DFT results

- clean NiSi(010) (Pnma setting, b the shortest axis), C atom (in C3H10NSi; bonded to 3 H and Si; one of 3 alike) of reacted SiMe3(NHSiMe3) (split into C3H9Si (on Si) and C3H10NSi (on Si)), surface coverage 0.44 nm⁻²: PBEsol ΔSCF on r2SCAN+rVV10 geometries (remark: its lab check passed, but had no case like this; the thin slab distorts; the surface is metastable, as it has a lower form; other products may be lower; a charge-transfer final state, so the main line may lie higher) core-level C 1s binding energy (from the Fermi level, calibrated to one measured line) 284.34 eV
- hydroxylated α-Al2O3(0001), with 5.1 terminal OH and 5.1 bridging OH per nm², C atom (bonded to 3 H and C) of intact adsorbed acetic acid, coverage 0.73 per nm²: PBEsol ΔSCF on r2SCAN+rVV10 geometries (remark: a bond of the surface opens) core-level C 1s binding energy (from the vacuum level of the adsorbate-free surface, calibrated to one measured line) 291.56 eV
- dehydrated amorphous SiO2 with strained, exposed Si sites and 1.4 free OH/nm², C atom (bonded to H, 2 C and Hf; one of 10 alike) of intact adsorbed HfCp2Me2, surface coverage 0.69 nm⁻²: HSE06 ΔSCF on r2SCAN+rVV10 geometries (remark: its lab check passed, but had no case like this; one small patch, and a learned potential made the glass; the surface is metastable, as it has a lower form; partly dissociated, with a bond stretched by over 18%; at best metastable, as a reacted form is lower) core-level C 1s binding energy (from the vacuum level of the adsorbate-free surface, calibrated to one measured line) 291.56 eV
- hydroxylated bixbyite Y2O3(111) substrate with 3.1 × 10¹⁴ bridging OH groups/cm², C atom (in C2H3O2; bonded to 2 O and C) of reacted acetic acid (split into C2H3O2 (on Y) and H (on O)), surface coverage 0.52 nm⁻²: PBEsol ΔSCF on r2SCAN+rVV10 geometries (remark: its lab check passed, but had no case like this; other products may be lower; less sure, as electrons probably drifted into a level that the hole pulls down) core-level C 1s binding energy (from the vacuum level of the adsorbate-free surface, calibrated to one measured line) 292.60 eV
- bare Co(0001), C atom (bonded to H, 2 C and Ru; one of 5 alike) of intact adsorbed RuCp2, coverage 1.19 per nm²: RPBE ΔSCF on r2SCAN+rVV10 geometries (remark: its lab check passed, but had no case like this; partly dissociated, with a bond stretched by over 18%; at best metastable, as a reacted form is lower) core-level C 1s binding energy (from the Fermi level, calibrated to one measured line) 284.67 eV
- beta-Si3N4 (0001) (clean surface), C atom (in C6H14NSi; bonded to H, N and 2 C; one of 2 alike) of reacted SiH3(NiPr2) (split into C6H14NSi (on N and Si), H (on Si) and 2 × H (on N)), surface coverage 0.67 nm⁻²: r2SCAN ΔSCF on r2SCAN+rVV10 geometries (remark: its lab check passed, but had no case like this; the surface is metastable, as it has a lower form; other products may be lower) core-level C 1s binding energy (from the vacuum level of the adsorbate-free surface, calibrated to one measured line) 291.07 eV
- Si(100)-(2×1) with two F atoms per dimer, one at each end, C atom (in C9H17N2Zr; bonded to H, 2 C and Zr; one of 5 alike) of reacted ZrCp(NMe2)3 (split into C9H17FN2Zr (with F from the slab, on F) and C2H6N (on Si)), surface coverage 0.85 nm⁻²: HSE06 ΔSCF on r2SCAN+rVV10 geometries (remark: its lab check passed, but had no case like this; other products may be lower) core-level C 1s binding energy (from the vacuum level of the adsorbate-free surface, calibrated to one measured line) 290.28 eV
- hydroxylated (111) surface of MgO with a bridging OH coverage of 13.1 nm⁻², C atom (in C5H5MgO3; bonded to H and 2 C; C-C 1.36 to 1.46 Å) of the adsorbed product of the step O-Mg(C5H5)* + O3 → O-Mg(C5H5O3)* (earlier: MgCp2 binds at O-H and loses Cp as CpH), surface coverage 1.09 nm⁻²: PBEsol ΔSCF on r2SCAN+rVV10 geometries (remark: its lab check passed, but had no case like this; the product may have lower forms) core-level C 1s binding energy (from the vacuum level of the adsorbate-free surface, calibrated to one measured line) 287.86 eV